monoclinic BaNi2 (P21/m)
functional: r2SCAN+rVV10
mean Bader atomic volume of barium: 47.0 Å^3
mean Bader atomic volume of nickel: 17.9 Å^3

monoclinic LaCuSnS3 (P21/m)
functional: r²SCAN
46 component of the elastic stiffness tensor in Voigt notation: -4.5 GPa

C9H10Br2O (P-1)
functional: r2SCAN+rVV10
shear modulus: 5.7 GPa
Young's modulus E: 14.9 GPa
transverse contraction ratio: 0.31
crystallographic density D_x: 2.06 g cm⁻³
bulk modulus: 12.8 GPa
elastic anisotropy index Aᵁ: 1.9

Co2Sn13 (P-1)
functional: r²SCAN
mean Bader effective charge Q_B of Co: -0.54 e
mean Bader effective charge Q_B of Sn: 0.08 e

monoclinic SrCaMnGaO5 (C2)
functional: r2SCAN+U shifted to the HSE06 gap
n_∞: 1.94
high-frequency relative permittivity: 3.75
n(589 nm): 1.99
double refraction at long wavelengths: 0.105
Δn(589 nm): 0.136
Abbe coefficient: 22

orthorhombic ScMgGaAl (Pmmm)
functional: r²SCAN
bare conduction-electron plasma energy E_p: 5.22 eV
lowest plasmon energy: 14.24 eV
solar energy absorption of an opaque layer: 41 %
visible light transmittance of a 10 nm film: 15 %
hyperbolic window width: 0.00 eV
mean ε2 over 800–2500 nm (interband only, no Drude term): 20

tetragonal Sc2BiO (P4/nmm)
functional: r²SCAN
perceptual lightness L*: 68
color coordinate a*: -1
b* (CIELAB color): -3
CIE 1976 a,b chroma: 3

tetragonal Pd2MoO6 (P42/mnm)
functional: r²SCAN
formation enthalpy: -1.11 eV/atom